{"formula": "monoclinic InGaZnO4 (IGZO)", "sg": "P2/m, No. 10", "case": "In vacancy, Ga and Zn ordered in rows, charge -1, spin 1, on the In site with 6 O at a mean 2.19 Å, about C2h symmetry, nucleus: Ga with 5 O at 1.87 to 2.17 Å, 4.8 Å from the atom with the most spin, mean of 4 alike", "xc": "HSE06", "remark": "this charge is never the stable one; the isotropic part lacks core polarization", "isotropic ⁶⁹Ga hyperfine coupling a [MHz]": -1.50, "axial ⁶⁹Ga hyperfine coupling b (A∥ = a + 2b) [MHz]": 0.11}
{"formula": "substitutional C at the Co site 3.0 Å below the Co/Si-terminated CoSi(100) surface", "case": "C relaxes off the site", "xc": "r2SCAN+rVV10 on rescaled rev-vdW-DF2 geometries", "remark": "the same calculation in rev-vdW-DF2 missed its lab check on pure metals; the slab may have a lower magnetic state; metastable, as the impurity lies lower away from the site; reference state: run without spin, though it may be magnetic", "segregation energy (from the like site 4.3 Å deep, negative if this site is favored) [eV]": -1.20}
{"formula": "isolated Cu atom on suspended pristine bilayer SiO2 (hexagonal)", "case": "where it lands, in a periodic sheet of 84 atoms", "xc": "HSE06+rVV10 on r2SCAN+rVV10 geometries", "highest filled level relative to the vacuum (on the atom's side) [eV]": -4.72, "lowest empty level relative to the vacuum (on the atom's side) [eV]": -3.00}
{"formula": "gaseous IrCp(C2Me2)(CO)⁺", "case": "doublet, cation of: (2-butyne)(carbonyl)(cyclopentadienyl)iridium", "xc": "ωB97X-D3(BJ)", "zero-point energy [eV]": 4.924}
{"formula": "reaction TiCl4* + Si* → TiCl3* + SiCl* on Si-terminated C49-TiSi2(021) (axes a < c < b)", "xc": "r2SCAN+rVV10//rev-vdW-DF2", "remark": "the same calculation in rev-vdW-DF2 missed its lab check; the barrier may be too low, as DFT didn't follow the whole path; DFT didn't follow the whole path", "activation barrier from the separately adsorbed reactants [eV]": 0.34}
{"formula": "vapor-phase elimination of atomic Cl from VCl4 to give VCl3", "xc": "PBE0-D3(BJ)//ωB97X-D3(BJ)", "remark": "not checked against measurements", "bond dissociation energy at 0 K [eV]": 3.02}
{"formula": "gas-phase dissociative electron attachment e⁻ + BMe3(PH3) → BMe2(PH3)⁻ + CH3", "xc": "B2GP-PLYP-D3(BJ)//ωB97X-D3(BJ)", "remark": "not checked against measurements", "thermochemical threshold energy at 0 K [eV]": 3.20}
{"formula": "cubic In4AsP3", "sg": "P-43m, No. 215", "case": "O interstitial, an ordered alloy", "xc": "HSE06", "remark": "a lower state may be missing; this method missed its lab check", "only stable charge [e]": 0.00}
{"formula": "zinc blende gallium arsenide", "case": "Sn atom occupying a Ga lattice site, charge +1, no free-carrier scattering, 1e20 defects/cm³", "xc": "PBEsol (partly with r2SCAN force constants) + T-matrix and Boltzmann transport", "remark": "the same calculation in r2SCAN missed its lab check on dopants that give free carriers", "mean phonon-defect scattering rate from the mass change alone (0.5 THz) [ns⁻¹]": 0.0071, "mean phonon-defect scattering rate from the mass change alone (1 THz) [ns⁻¹]": 0.17, "mean phonon-defect scattering rate from the mass change alone (1.5 THz) [ns⁻¹]": 2.6, "mean phonon-defect scattering rate from the mass change alone (2 THz) [ns⁻¹]": 16, "mean phonon-defect scattering rate from the mass change alone (3 THz) [ns⁻¹]": 9.6, "mean phonon-defect scattering rate from the mass change alone (4 THz) [ns⁻¹]": 3.1}
{"formula": "a-SiO2 with 4.1 OH/nm²", "case": "reaction O-H* + O-AlMe2* → (O)2AlMe* + CH4 (later ligand exchange; following O-H* + AlMe3 → O-AlMe2* + CH4; the grafted Al is bonded to one O and one OH of the surface), 1.45 nm² cell", "xc": "HSE06-D3(BJ)//r2SCAN+rVV10", "remark": "not checked against measurements; one patch of a glass that a learned potential made", "reaction energy (to the separated products) [eV]": -0.60, "reaction energy (to the adsorbed products, before desorption) [eV]": -0.97, "desorption energy of the gaseous product [eV]": 0.37}
{"formula": "amorphous In-Ga-Zn oxide (In:Ga:Zn = 1:1:2)", "case": "Ga atom (bonded to 4 O at 1.83 to 1.89 Å), defect-free, quenched sample 5", "xc": "LAK on r2SCAN geometries", "remark": "such values missed their lab check; a learned potential made the glass", "quadrupole coupling C_Q of ⁷¹Ga [MHz]": -20.9}
{"formula": "dissociation of SiHOC(CH3)(CHC(CH3)(O))* into SiOC(CH3)(CHC(CH3)(O))* and H* on Si-terminated PtSi(011) (lattice parameters b < a < c)", "xc": "RPBE//rev-vdW-DF2", "remark": "not checked against measurements", "reaction energy (each species adsorbed separately) [eV]": -0.24}
{"formula": "a-HfO2 (6.7 OH/nm²)", "case": "reaction O-H* + MoCl5 → O-MoCl4* + HCl at a full inhibitor layer of acetylacetone (enol) (bound by Hacac + OH* → C5H7O2* + H2O; 3.3 per nm²), less one molecule per cell,, 1.19 nm² cell", "xc": "r2SCAN+rVV10", "remark": "one patch of a glass that a learned potential made", "reacting H-Cl distance at the transition state [Å]": 1.71, "reacting Mo-O distance at the transition state [Å]": 1.80, "reacting O-H distance at the transition state [Å]": 1.09, "reacting Mo-Cl distance at the transition state [Å]": 3.07}
{"formula": "[Ni(CH2N5)(OH)(H2O)4]⁰(aq)", "case": "octahedral, triplet, ligand bound by 1 ring N; ligand, in any protonation state: 5-aminotetrazolate", "xc": "B3LYP-D4/C-PCM with 12 explicit outer waters", "mean bond length from Ni to the ligand's ring N [Å]": 2.084, "mean bond length from Ni to hydroxide [Å]": 2.034, "mean bond length from Ni to water [Å]": 2.138, "number of hydrogen bonds donated to the outer waters": 7, "number of hydrogen bonds accepted from the outer waters": 8}
{"formula": "amorphous Al2O3 with 7.2 OH per nm²", "case": "S atom (bonded to O of the surface; accepting 2 H bonds from O) of adsorbed atomic S, coverage 0.90 per nm²", "xc": "HSE06 ΔSCF on r2SCAN+rVV10 geometries", "remark": "its lab check passed, but had no case like this; one small patch, and a learned potential made the glass; the surface is metastable, as it has a lower form; at best metastable, as a reacted form is lower; less sure, as electrons probably drifted into a level that the hole pulls down", "core-level S 2p3/2 binding energy (from the vacuum level of the adsorbate-free surface, calibrated to one measured line) [eV]": 167.59}
{"formula": "amorphous ternary oxide containing gallium and zinc in a mole ratio of 1 to 2", "case": "Ga atom (neighbours O at 1.80, 1.84 and 1.87 Å; nearest metal Zn at 2.89 Å; 1.73 Å from the defect) with the most spin in its sphere at an O vacancy (charge +1; the missing O was bonded to 2 Ga and 1 Zn; nearest metals Ga at 1.7 Å, Zn at 1.9 Å, Zn at 2.5 Å, Ga at 3.2 Å and Zn at 3.6 Å)", "xc": "r²SCAN", "remark": "a learned potential made the glass; this form is never the stable one in HSE06", "net s spin on the atom (in its PAW sphere) [electrons]": 0.071, "net p spin on the atom (in its PAW sphere) [electrons]": 0.094, "net d spin on the atom (in its PAW sphere) [electrons]": 0.009}
{"formula": "gas-phase dissociative electron attachment e⁻ + BCl3(SMe2) → BCl2(SMe2) + Cl⁻", "xc": "PBE0-D3(BJ)//ωB97X-D3(BJ)", "remark": "not checked against measurements", "thermochemical threshold energy at 0 K [eV]": 1.10}
{"formula": "BOCH(CH2N(CH3)2)(CH3) adsorbed on Cu(111)", "xc": "rev-vdW-DF2", "remark": "this method missed its lab check", "formation energy (against BH3(g), H2O(g), CH4(g), NH3(g) and H2(g)) [eV]": 2.48}
{"formula": "hydroxylated monoclinic ZrO2(-111) surface with a bridging OH density of 4.5 nm⁻²", "case": "reaction O-H* + O-Hf(NEtMe)3* → (O)2Hf(NEtMe)2* + HNEtMe (later ligand exchange; following O-H* + Hf(NEtMe)4 → O-Hf(NEtMe)3* + HNEtMe; the grafted Hf is bonded to two O of the surface), 1.33 nm² cell", "xc": "r2SCAN+rVV10", "zero-point correction to the activation barrier [eV]": -0.14}
{"formula": "gas-phase dissociation Mg(NEtMe)(OH) → Mg(NEtMe) + OH", "xc": "r2SCAN-D4//ωB97X-D3(BJ)", "remark": "not checked against measurements", "bond dissociation energy at 0 K [eV]": 4.50}
{"formula": "H loss from SiH2BrI⁺ to give SiHBrI⁺ in the gas phase", "xc": "ωB97M-V//ωB97X-D3(BJ)", "remark": "not checked against measurements", "dissociation energy at 0 K [eV]": 1.55}
{"formula": "Mg/Mo co-substituted wurtzite AlN with cation-site fractions of 25% Mg and 8.33% Mo", "case": "stress-free, one quasi-random Al32Mg12Mo4N48 cell, lowest unconstrained path found for polarization reversal in 48 formula units", "xc": "LDA", "remark": "not checked against measurements; may be too low", "switching barrier [meV per formula unit]": 79.5}
{"formula": "clean InP(110) surface", "case": "reaction Sb (adatom) + P (top layer) → Sb (top layer) + P (adatom) (incorporation of an adatom), 1.47 nm² cell", "xc": "r2SCAN+rVV10", "remark": "charges from the smooth valence density", "Bader charge of the Sb atom (as an adatom) [e]": 0.03}
{"formula": "isolated neutral Sc–I atom pair", "case": "lowest electronic state found, spin-unrestricted", "xc": "scalar-relativistic r2SCAN", "expectation value of S² (2 Å apart)": 0.00, "expectation value of S² (2.2 Å apart)": 2.01, "expectation value of S² (2.4 Å apart)": 2.01}
{"formula": "gas-phase dissociative electron attachment e⁻ + B(SiMe3)Cl2 → BCl2⁻ + SiMe3", "xc": "PBE0-D3(BJ)//ωB97X-D3(BJ)", "remark": "not checked against measurements", "thermochemical threshold energy at 0 K [eV]": 2.53}
{"formula": "Er-substituted polar orthorhombic HfO2 with Er on 12.5% of cation sites and 3.12% of the O sites vacant to compensate it", "case": "stress-free, one quasi-random Hf28Er4O62 cell, uniform polarization reversal with the polar and spacer layers swapping roles", "xc": "HSE06 on r2SCAN+rVV10 geometries", "remark": "4f levels left out", "theoretical band gap (at the transition state) [eV]": 5.55}
{"formula": "amorphous ternary oxide containing indium and gallium in a mole ratio of 1 to 5", "case": "O atom (bonded to 3 Ga; 2.81 Å from the defect) (the lower in coupling of 2 such) at interstitial H (charge +1; as a hydroxyl; nearest metals Ga at 2.5 Å, Ga at 2.5 Å, Ga at 2.7 Å, Ga at 2.8 Å and Ga at 3.1 Å)", "xc": "r²SCAN", "remark": "such values missed their lab check; a learned potential made the glass", "quadrupole coupling C_Q of ¹⁷O [MHz]": 5.82, "field-gradient asymmetry η": 0.52}
{"formula": "isolated neutral P–Mo atom pair", "case": "lowest electronic state found, relative to the separate atoms", "xc": "scalar-relativistic MP2", "remark": "not checked against measurements", "interaction energy (0.2 Å apart) [eV]": 11403.0, "interaction energy (0.25 Å apart) [eV]": 6981.0, "interaction energy (0.3 Å apart) [eV]": 4571.4, "interaction energy (0.35 Å apart) [eV]": 3175.5, "interaction energy (0.4 Å apart) [eV]": 2284.0, "interaction energy (0.45 Å apart) [eV]": 1634.8}
{"formula": "hydrogen-covered (100) face of Si0.5Ge0.5 (2×1 phase, one H bound to each dimer atom)", "case": "band of the rock of CH3 bonded to Si (mixed with the antisymmetric Si-C stretch of CH3 bonded to Si; the 3rd highest in wavenumber of 3 such; 3 modes per cell) at the reacting site after the step Si-H* + SiMe3(NMe2) → Si-SiMe3* + HNMe2, 1.2 nm² cell", "xc": "r2SCAN+rVV10", "remark": "one random arrangement of the alloy; the product may have lower forms", "share of the named motion in the band [%]": 66}
{"formula": "HF adsorbed on the Ir(211) surface precovered with 12.8 × 10^14 F atoms/cm²", "case": "1.09 nm² cell", "xc": "rev-vdW-DF2", "remark": "this method missed its lab check on clean surfaces; the layer rearranges into a higher form than its reference, and a lower one may exist; an adsorbed state may be short-lived; it binds differently on the clean surface", "change in adsorption energy from the clean surface (positive if weaker) [eV]": -0.07}
{"formula": "self-trapped holes (a peroxide at charge +2) in amorphous In-Ga-Zn oxide (In:Ga:Zn = 3:1:2)", "case": "on atoms within a few Å of an O site at the top of the valence band, originally bonded to Ga at 1.86 Å, Zn at 1.98 Å, Zn at 2.16 Å, In at 2.21 Å", "xc": "DD-PBE0", "remark": "a learned potential made the glass; not checked against measurements, and a related check on crystals missed; one site in one model", "transition level below conduction band (+2/0) [eV]": 1.57, "transition level above valence band (+2/0) [eV]": 1.37}
{"formula": "Si replacing Cu at the (101)[010] STGB in θ-CuAl2", "case": "one solute atom per 0.92 nm²", "xc": "r²SCAN", "remark": "not checked against measurements; a lower structure of the clean boundary exists", "segregation energy from a substitutional site in bulk CuAl2 (negative if bound) (most stable site) [eV]": 0.08}